| Formula | Case | Functional | Remark | Quadrupole coupling C_Q of ¹¹⁵In [MHz] |
|---|---|---|---|---|
| amorphous In-Ga-Zn-O (In:Ga:Zn = 3:1:1) | In atom (bonded to 6 O at 2.08 to 2.35 Å), pristine, quenched model 7 | HSE06 on r2SCAN geometries | such values missed their lab check, which had only other elements; a learned potential made the glass | 150 |
| amorphous In$_2$O$_3$ (a-In$_2$O$_3$) | In atom (bonded to 5 O at 2.06 to 2.20 Å), pristine, quenched model 6 | HSE06 on r2SCAN geometries | such values missed their lab check, which had only other elements; a learned potential made the glass | 200 |
| a-In-Zn-O (cation ratio In:Zn = 2:1) | In atom (bonded to 5 O and 1 H; to 6 O without the defect; 1.99 Å from the defect) at an O vacancy holding one H (charge +1; as H on metal; the missing O was bonded to 4 In; nearest metals In at 1.9 Å, In at 2.1 Å, In at 2.4 Å, In at 2.6 Å and In at 3.3 Å) | LAK on r2SCAN geometries | such values missed their lab check, which had only other elements; a learned potential made the glass | -171 |
| a-In-Ga-O (cation ratio In:Ga = 2:1) | In atom (bonded to 6 O; 2.51 Å from the defect) at interstitial H (charge -1; as a hydroxyl; nearest metals Ga at 2.3 Å, In at 2.4 Å, In at 2.5 Å, In at 2.7 Å and In at 2.8 Å) | HSE06 on r2SCAN geometries | such values missed their lab check, which had only other elements; a learned potential made the glass; it may ionize in a larger cell; metals trap two of the electrons, and in HSE06 such forms are almost never as stable as charge +1 | 263 |